- c-Ge (Fd-3m) containing 1.4×10²¹ O atoms per cm³ on lattice sites (3.12 at.%), periodic array of neutral dopants, at the undoped r2SCAN lattice, site symmetry mm2, no spin-orbit coupling, conduction band edge taken at L: HSE06 on r²SCAN geometries (remark: not checked against measurements; the host is distorted throughout the cell; another form is close in energy, and other methods may prefer it; its carriers are neither clearly free nor bound; the valence band edge is ill-defined) shift on doping of the fourth-lowest level into which the valence band edge splits 0.879 eV, spectral weight of the fourth-lowest level into which the valence band edge splits 17 %
- Si3Ge (P-4m2) with Cd on 2.08% of the Si sites (7.5×10²⁰ cm⁻³), ordered alloy, periodic array of neutral dopants, site beside 2 Si and 2 Ge, at the undoped r2SCAN lattice, site symmetry mm2, no spin-orbit coupling: HSE06 on r²SCAN geometries (remark: not checked against measurements; another form is close in energy, and other methods may prefer it) shift on doping of the fourth-lowest level into which the valence band edge splits 0.479 eV, spectral weight of the fourth-lowest level into which the valence band edge splits 32 %